We ran r2SCAN meta-GGA on Ga substituting for V in Fr2VBr6 in Fm-3m (1 in 4) (remark: doubtful: the cells may be in different spin or electronic states, so their differences needn't come from the stated change) and found that its substitution energy is 1.22 eV.
When the (001) surface of Sr3AgIn in Cmcm (5.6 Å film) is calculated with HSE06 hybrid DFT (remark: doubtful), the density of states within about 0.2 eV of the Fermi level is 0.749 states/eV per atom.
We ran r2SCAN+D3(BJ) on the (100) In1 Mg2 Na1 Se4 surface in I-42m, tetragonal (film thickness 12.5 Å) and found that its calculated smallest direct gap is 1.814 eV.
When a two-dimensional crystal of Ga4 S1 Se3 in C2/m, monoclinic (3-layer-thick film) is calculated with r2SCAN+rVV10 (remark: doubtful), the electron affinity is 3.75 eV.
When a lead dopant on an arsenic site (Pb(As)) (3-fold site) in As4 Se3 in R-3m, rhombohedral (sublattice concentration 1/28) is calculated with PET-OMat-S (machine-learned potential) (remark: doubtful: it includes the strain energy of another functional's geometry), the substitution energy is 0.06 eV.
When a gallium dopant on a tin site (Ga(Sn)) in Li2 Se3 Sn2 in P-1, triclinic (sublattice concentration 1/10) is calculated with DFT-LDA (remark: doubtful: it includes the strain energy of another functional's geometry), the substitution energy is 0.61 eV.
We ran MS1 on Al3 Co1 in Cmcm, orthorhombic and found that its density of states within about 0.4 eV of the Fermi level is 0.284 states/eV per atom.
We ran HSE06 hybrid DFT on a (001) surface slab of B1 Rh2 (approximately 8 Å thick, with Ru on the outermost Rh sites) and found that its calculated band gap is 0.00 eV.